Zn5SeTe4 (R3m) was studied in r²SCAN, where its calculated band gap equals 1.2 eV. Within GGA-PBE, the (100) surface of alpha-ThSi2-type LaSi2 (I41/amd) (6.4 Å film) is found to have a calculated band gap of 0.0 eV. In the lab, bulk LaSi2 (tetragonal, I41/amd) shows a band gap of 0 eV (a metal, no gap). The (100) facet of Ru2CoCuAl2 (Cmmm) (8.2 Å thick) was studied in WC, where its calculated band gap equals 0.0 eV. ST12 carbon was studied in GFN1-xTB (tight binding), where its calculated band gap equals 6.3 eV. In experiments on C (diamond, Fd-3m), the band gap is 5.45 eV (undoped). GaAlSbAs (R3m) was studied in HSE06@PBE, where its calculated band gap equals 1.1 eV. Within HSE06@PBE, the (11-20) facet of alpha-lithium gallate (8.7 Å thick) is found to have a calculated band gap of 4.3 eV. Experimentally, bulk LiGaO2 (orthorhombic, Pna21) has a band gap of 5.6 eV. Within HSE06@PBE, the (001) facet of AgTaS3 (Pnma) (18.4 Å thick) is found to have a calculated band gap of 1.4 eV. Within PBE+D3(BJ), HfSnSe4 (Cm) is found to have a calculated band gap of 0.4 eV.